Calculated properties

Calculations on a Cl atom (bonded to Si, and to Si of the surface) of intact adsorbed SiH2Cl2 on β-Si3N4 (10-10) surface without adsorbates (coverage = 0.76/nm2) with r2SCAN ΔSCF on r2SCAN+rVV10 geometries (remark: not checked against measurements; at best metastable, as a reacted form is lower) yield a Cl 2p3/2 binding energy shift relative to Cl bonded to Si in gas-phase SiH2Cl2 of 0.36 eV, a Cl 2p3/2 binding-energy shift excluding final-state relaxation, relative to Cl bound to Si in gaseous SiH2Cl2 of 2.12 eV and a final-state effect on the Cl 2p3/2 core-electron binding energy shift from Cl bonded to Si in gaseous SiH2Cl2 of -1.76 eV.
With r2SCAN with semicore states, we obtain for an O atom (bonded to 2 In and 2 Zn at 1.92 to 2.21 Å) in a-InZnO (In:Zn = 2:1) (quenched, defect-free, sample ID 3) (remark: such values missed their lab check; a learned potential made the glass) an electric quadrupole coupling constant C_Q of the O-17 nucleus of 1.60 MHz.
Calculations on Re_Si in zinc-blende Si0.5Ge0.5 (an ordered alloy, charge +1, spin 1, about Td symmetry, nucleus: Si with 4 Ge at 2.40 to 2.41 Å, 3.96 Å from the atom with the most spin, mean of 12 alike) with DFT-HSE06 (remark: a mean over unlike nuclei or directions) yield a spin density integrated over the atom's Voronoi cell of 0.018 electrons, a s-orbital spin population in the atom's PAW sphere of 0.003 electrons and an atomic p spin population ρ_p (PAW sphere) of 0.007 electrons.
With rev-vdW-DF2, we obtain for the band of the Si-O stretch of OH bonded to Si (2 modes per cell) at the reacting site after the step Hf-O-H* + InMe3 → Hf-O-InMe2* + CH4 (earlier: HfCl4 binds at O-H and loses Cl as HCl, then H2O replaces the grafted group's Cl with OH, releasing HCl (three times)) on α-cristobalite SiO2(101) with 4.9 single silanols per nm² (1.6 nm² cell) (remark: the product may have lower forms) an average interatomic distance in the bonds that stretch of 1.628 Å.
Calculations on the gas-phase protolysis Si(CH3)4 + CH3C(O)OH → Si(CH3)3(OC(CH3)(O)) + CH4 with transition-state theory with Eckart tunneling on r2SCAN-D4//ωB97X-D3(BJ) (remark: the same calculation in ωB97M-V missed its lab check on rates) yield a log₁₀ of the second-order rate constant (cm³ molecule⁻¹ s⁻¹) in the infinite-pressure limit at 100 °C of -35.7, a log₁₀ of the second-order rate constant (cm³ molecule⁻¹ s⁻¹) in the infinite-pressure limit at 200 °C of -31.3, a log₁₀ of the second-order rate constant (cm³ molecule⁻¹ s⁻¹) in the infinite-pressure limit at 300 °C of -28.5 and a log₁₀ of the second-order rate constant (cm³ molecule⁻¹ s⁻¹) in the infinite-pressure limit at 400 °C of -26.4.
With ωB97M-V//r2SCAN+rVV10, we obtain for GeH4 on aminated m-HfO2(001) with 3.8 nm⁻² of bridging NH2 and 3.8 nm⁻² of bridging OH (non-dissociative adsorption, θ = 0.95 nm⁻²) (remark: not checked against measurements; the surface is metastable, as it has a lower form) an E_ad (negative values indicate attraction to the surface) of -0.37 eV.
Calculations on interstitial H in amorphous Ga-Zn oxide (Ga:Zn = 2:1) (168-atom sample no. 7) with HSE06 + transition-state theory with r2SCAN prefactors (remark: a learned potential made the glass; the activation energy is too high, to judge by measurements) yield a log10 D_eff [cm²/s] (T = 100 °C, E_F = CBM, trapping at q = -1) of -15.6, a log10 D_eff [cm²/s] (T = 200 °C, E_F = CBM, trapping at q = -1) of -12.9, a log10 D_eff [cm²/s] (T = 300 °C, E_F = CBM, trapping at q = -1) of -11.1 and a log10 D_eff [cm²/s] (T = 400 °C, E_F = CBM, trapping at q = -1) of -9.8.
Calculations on thermal ALD of CuAl on Al/Cu-terminated η2-CuAl(001) (axes b < c < a) from [Cu(iPr-amd)]2, then Al(N(CH3)2)3, then H2 (doses: 10 Pa for 2 s then 100 Pa for 10 s then 100 Pa for 10 s, with 5 s purges, iPr-amd: N,N'-diisopropylacetamidinate) with a mean-field microkinetic model on RPBE//rev-vdW-DF2 (worse than guessing on published processes) (remark: this model missed its lab check; growth from the precursor alone may be false; the precursor already loosens a ligand as it lands; the model has no sink for the precursor's carbon, so any that stays limits growth; no growth of CuAl; that may be false, as this functional puts deposition too far uphill; the co-reactant alone keeps depositing its own metal) yield a net Al loading per cycle at T = 100 °C of 0.69 atoms/nm² and a net Cu loading per cycle at T = 100 °C of 0.040 atoms/nm².